## amorphous In-Zn oxide (In:Zn = 2:1), Zn atom (bonded to 4 O; 3.32 Å from the defect) at an O vacancy (charge +2; the missing O was bonded to 3 In; nearest metals In at 2.0 Å, In at 2.3 Å, Zn at 3.3 Å, In at 3.3 Å and In at 3.6 Å)
LAK on r2SCAN geometries results
remark: such values missed their lab check; a learned potential made the glass; the structure isn't a minimum in HSE06; includes a lasting rearrangement of the glass
⁶⁷Zn quadrupolar coupling constant C_Q: -17.0 MHz

## non-crystalline Ga-Zn oxide of metal composition Ga:Zn = 1:2, Zn atom (bonded to 4 O; 3.81 Å from the defect) at an O vacancy holding one H (charge +1; as H on metal; the missing O was bonded to 4 Zn; nearest metals Zn at 1.7 Å, Zn at 2.0 Å, Zn at 2.2 Å, Zn at 2.7 Å and Zn at 3.2 Å)
r²SCAN results
remark: such values missed their lab check; a learned potential made the glass
⁶⁷Zn quadrupolar coupling constant C_Q: 29.0 MHz
electric field gradient asymmetry parameter: 0.76